Q: What does RPBE give for the (100) surface of Pt6Si5 (P21/m)?
A: The adsorption energy of H by RPBE is -0.725 eV, the adsorption energy of CO by RPBE is -1.15 eV and the adsorption energy of H less that of CO by RPBE is 0.43 eV.

Task: estimate the RPBE result for a (130) slab of orthorhombic InTi3O (Cmcm, no. 63).
Answer: adsorption energy of H by RPBE -0.80 eV, adsorption energy of OH by RPBE -1.683 eV and adsorption energy of H less that of OH by RPBE 0.88 eV

Task: estimate the RPBE result for the (100) surface of B20 PtAl (P213).
Answer: adsorption energy of H by RPBE -0.091 eV, adsorption energy of CO by RPBE -1.07 eV and adsorption energy of H less that of CO by RPBE 0.98 eV

Q: What does RPBE give for a (20-1) slab of monoclinic Hf5RbTe8 (C2/m, no. 12)?
A: The adsorption energy of H by RPBE is 0.09 eV.

Q: What does RPBE give for the (110) surface of Ag5Zn8 (I-43m) (remark: relaxed again to a volume 9% larger than its try's)?
A: The adsorption energy of H by RPBE is 0.29 eV, the adsorption energy of OH by RPBE is 0.05 eV and the adsorption energy of H less that of OH by RPBE is 0.25 eV.

Task: estimate the RPBE result for a (111) slab of monoclinic Ti3O4F (C2/m, no. 12).
Answer: adsorption energy of H by RPBE -0.446 eV

Q: What does RPBE give for trigonal diniobium carbide (Nb2C) (P-3m1, no. 164) (remark: −1.11 eV on another face)?
A: The adsorption energy of H by RPBE is -1.311 eV.

Task: estimate the RPBE result for a (211) slab of tetragonal RhFe2B2 (P4/mbm, no. 127).
Answer: adsorption energy of H by RPBE -0.30 eV, adsorption energy of S by RPBE -1.53 eV and adsorption energy of H less that of S by RPBE 1.24 eV

Task: estimate the RPBE result for a (210) slab of tetragonal Zn2Cu9Sr (I41/amd, no. 141) (remark: relaxed again to a volume 9% larger than its try's).
Answer: adsorption energy of H by RPBE -0.28 eV, adsorption energy of CO by RPBE -0.67 eV and adsorption energy of H less that of CO by RPBE 0.39 eV

Q: What does RPBE give for a (110) slab of B2 zirconium cobalt (Pm-3m, no. 221)?
A: The adsorption energy of H by RPBE is -0.72 eV, the adsorption energy of OH by RPBE is -1.70 eV and the adsorption energy of H less that of OH by RPBE is 0.99 eV.

Task: estimate the RPBE result for a (001) slab of tetragonal IrBa3O5 (P4/mmm, no. 123) (slab: large).
Answer: adsorption energy of H by RPBE -0.63 eV, adsorption energy of S by RPBE -0.54 eV and adsorption energy of H less that of S by RPBE -0.08 eV

Q: What does RPBE give for a (112) slab of tetragonal Zn6MnLi (P4/mmm, no. 123)?
A: The adsorption energy of H by RPBE is 0.34 eV, the adsorption energy of OH by RPBE is -0.21 eV and the adsorption energy of H less that of OH by RPBE is 0.55 eV.

Task: estimate the RPBE result for a (001) slab of tetragonal Ta2ZrN (P4/nmm, no. 129).
Answer: adsorption energy of H by RPBE 0.29 eV, adsorption energy of Cl by RPBE -1.56 eV and adsorption energy of H less that of Cl by RPBE 1.84 eV

Q: What does RPBE give for the (100) surface of MgCu4In (F-43m) (slab: large)?
A: The adsorption energy of H by RPBE is -0.19 eV.

Q: What does RPBE give for a (111) slab of cubic Fe3Ge (Pm-3m, no. 221)?
A: The adsorption energy of H by RPBE is -0.72 eV, the adsorption energy of OH by RPBE is -0.33 eV and the adsorption energy of H less that of OH by RPBE is -0.40 eV.

Task: estimate the RPBE result for a (0001) slab of rhombohedral Nb2HfC2 (R-3m, no. 166) (slab: large).
Answer: adsorption energy of H by RPBE -1.14 eV

Q: What does RPBE give for the (10-10) surface of Zr5CSb3 (P63/mcm)?
A: The adsorption energy of H by RPBE is -0.74 eV, the adsorption energy of Cl by RPBE is -2.24 eV and the adsorption energy of H less that of Cl by RPBE is 1.49 eV.

Q: What does RPBE give for the (010) surface of WAlB (Cmcm)?
A: The adsorption energy of H by RPBE is -0.75 eV, the adsorption energy of OH by RPBE is -1.591 eV and the adsorption energy of H less that of OH by RPBE is 0.84 eV.

Q: What does RPBE give for tetragonal Ni4Ca2Ge3P (P4mm, no. 99)?
A: The adsorption energy of H by RPBE is 0.10 eV.

Task: estimate the RPBE result for the (10-10) surface of Hf6OsBi2 (P-62m).
Answer: adsorption energy of H by RPBE -0.963 eV

Q: What does RPBE give for a (100) slab of AuCd-type IrMo?
A: The adsorption energy of H by RPBE is -0.664 eV.

Task: estimate the RPBE result for the (101) surface of LuRhGe (Pnma).
Answer: adsorption energy of H by RPBE -0.616 eV, adsorption energy of CO by RPBE -1.73 eV and adsorption energy of H less that of CO by RPBE 1.12 eV

Task: estimate the RPBE result for Y2Cu2Sn (Cmmm).
Answer: adsorption energy of H by RPBE -0.619 eV, adsorption energy of CO by RPBE -1.13 eV and adsorption energy of H less that of CO by RPBE 0.51 eV

Task: estimate the RPBE result for tetragonal MoPa2 (I4/mmm, no. 139).
Answer: adsorption energy of H by RPBE -0.64 eV, adsorption energy of OH by RPBE -1.369 eV and adsorption energy of H less that of OH by RPBE 0.73 eV

Task: estimate the RPBE result for a (110) slab of cubic ReNb2Hf (Fm-3m, no. 225).
Answer: adsorption energy of H by RPBE -0.77 eV

Task: estimate the RPBE result for a (11-21) slab of hexagonal InAuGd (P-62m, no. 189).
Answer: adsorption energy of H by RPBE -0.35 eV, adsorption energy of CH3 by RPBE 0.64 eV and adsorption energy of H less that of CH3 by RPBE -0.99 eV

Task: estimate the RPBE result for a (0001) slab of Hf2CSe MAX phase.
Answer: adsorption energy of H by RPBE -1.15 eV

Task: estimate the RPBE result for the (101) surface of Zn2GeS4 (I-42m).
Answer: adsorption energy of H by RPBE 0.79 eV

Q: What does RPBE give for the (114) surface of Mn5Al2Ge (I4/mmm)?
A: The adsorption energy of H by RPBE is -0.70 eV, the adsorption energy of N by RPBE is -0.66 eV and the adsorption energy of H less that of N by RPBE is -0.033 eV.

Task: estimate the RPBE result for the (100) surface of rock-salt TaC (Fm-3m).
Answer: adsorption energy of H by RPBE 0.135 eV

Task: estimate the RPBE result for a (301) slab of tetragonal Ni8Fe (I4/mmm, no. 139).
Answer: adsorption energy of H by RPBE -0.404 eV, adsorption energy of CO by RPBE -1.49 eV and adsorption energy of H less that of CO by RPBE 1.09 eV

Task: estimate the RPBE result for a (110) slab of cubic TlCdAc2 (Fm-3m, no. 225).
Answer: adsorption energy of H by RPBE -0.429 eV, adsorption energy of CO by RPBE -0.80 eV and adsorption energy of H less that of CO by RPBE 0.37 eV